According to DFT (r2SCAN), the (101̄4) facet of alpha-sodium aluminate has a surface energy σ of 0.88 J m-2.
According to r²SCAN+rVV10, the (11-20) surface of NaNbTe2 (R3m) (remark: perhaps lowered by a distortion) has a surface energy σ of 0.66 J m-2.